Computed values

a free-standing (111) film of 5 cation layers cut from polar orthorhombic (Pca21) HfO2, polar axis c, with 1 × (O added as a peroxide) on each face per 45 Å² cell by r2SCAN+rVV10 (remark: the same calculation in HSE06 missed its lab check; the k-mesh can miss a band edge) → bulk-based ionization potential (IP) of the positive polar face 6.43 eV, ionisation energy I from bulk Ev at the surface with negative bound charge 8.94 eV
free-standing (011) slab of polar orthorhombic (Pca21) ZrO2 with 8 cation layers, polar axis c, in-plane lattice relaxed, with areas as cut, with 1 × (OH⁻ added on the positive face and H⁺ added on the negative face) per 38 Å² cell by HSE06 on r2SCAN+rVV10 geometries (remark: this method missed its lab check; sensitive to the arrangement of H; the k-mesh can miss a band edge) → bulk-based ionization potential (IP) of the positive polar face 7.97 eV, ionisation energy I from bulk Ev at the surface with negative bound charge 6.97 eV
free-standing (101) slab of polar orthorhombic (Pca21) Hf0.5Zr0.5O2 with 8 cation layers, polar axis c, Hf and Zr in alternate planes, 1×2 cell, with 3 × (OH⁻ added on the positive face and H⁺ added on the negative face) per 74 Å² cell by one-shot HSE06 on r2SCAN+rVV10 orbitals and geometries (remark: not checked against measurements; sensitive to the arrangement of H; the k-mesh can miss a band edge) → IP of the P+ surface 6.92 eV, ionization potential of the negatively polarized surface 5.91 eV, depth of the conduction band minimum below the vacuum level of the positive polar face 2.32 eV, EA of the negatively polarized surface 1.30 eV, computed energy gap (counting any surface states) 4.61 eV
a free-standing (01-11) film of 3 cation layers cut from hexagonal (P-3m1) La2O3, indexed on a 3.9 × 3.9 × 6.1 Å cell, bare by HSE06 on r2SCAN+rVV10 geometries (remark: this method missed its lab check; the k-mesh can miss a band edge) → average bulk-referenced IP of the two surfaces 5.60 eV